hydroxylated α-Al2O3(0001), with 15.3 bridging OH per nm², band of the bend of OH bonded to two Al (mixed with the rock of CH3 bonded to Si; the lower in wavenumber of 2 such; 2 modes per cell) at the reacting site after the step O-H* + SiMe2(NMe2)2 → O-SiMe2(NMe2)* + HNMe2, 1.4 nm² cell by r2SCAN+rVV10 (remark: such values missed their lab check in r2SCAN+rVV10; the product may have lower forms; less sure, as it couples to atoms that were held) -> intensity-weighted band center in the harmonic approximation 851 cm-1, harmonic wavenumber after deuteration (H → D) 674 cm-1
wurtzite GaN (P63mc), Al on Ga's site next to a vacancy of Ga, charge -2, spin 1/2, about C1 symmetry, nucleus: Ga with 4 N at 1.92 to 1.95 Å, 1.93 Å from the atom with the most spin by PBEsol on HSE06 geometries -> ⁶⁹Ga quadrupolar coupling constant CQ -14.1 MHz, spin density integrated over the atom's Voronoi cell 0.000 electrons
amorphous InGaZnO4 (cooled at 3 K/ps), Ga atom (bonded to 5 O; 3.82 Å from the defect) at interstitial H (charge +1; as a hydroxyl; nearest metals Zn at 2.3 Å, In at 2.7 Å, In at 2.7 Å, In at 2.8 Å and Zn at 3.0 Å) by r2SCAN (remark: not checked against measurements; a learned potential made the glass; without the cell's charged background, about 0.2 eV higher per unit of positive charge; with the core hole its sign may differ) -> Ga 1s BE shift (initial state only) vs. mean Ga BE of the defect-free film 0.39 eV, initial-state Ga 1s core-level shift (CLS) from the same atom's binding energy in the pristine structure -0.01 eV
fifth transition state in the aqueous cleavage of the Si-N bond of Si(NH2)F2-NH2 (a cluster model of silicon nitride) by water (helped by H3PO4), 3 further explicit waters, etchant at 1 mol/L, associative path; at this point: Si-O breaks by ωB97M-V/SMD//B3LYP-D4 -> Si(central)–N(leaving) Wiberg index 0.51, charge of the central Si in Knizia's intrinsic atomic orbital scheme 1.94 e, partial charge on the leaving nitrogen from intrinsic atomic orbital analysis -0.77 e
electron-induced loss of a singly charged hydrogen cation from gas-phase BH2I leaving neutral BHI and 2 free electrons by ωB97M-V//ωB97X-D3(BJ) (remark: not checked against measurements) -> thermodynamic threshold energy at 0 K 17.92 eV
gas-phase reaction Y(OEt)3 + H2O → Y(OH)(OEt)2 + EtOH by ωB97M(2)//PBE0-D3(BJ) (remark: not checked against measurements; the saddle lies below the separated products; the reactants first form a complex; the barrier from the reactants' complex may be much higher) -> enthalpy of activation at 298 K (one step, relative to separated reactants) -76.3 kJ/mol
gaseous ScF, name: scandium monofluoride by ωB97X-D3(BJ) -> Sc-F internuclear distance 1.814 angstrom
the gas-phase dissociative ionization e⁻ + Mg(NH2)(OtBu) → Mg(OtBu)⁺ (rearranged) + NH2 + 2 e⁻ by r2SCAN-D4//ωB97X-D3(BJ) (remark: not checked against measurements) -> thermodynamic threshold energy at 0 K 10.38 eV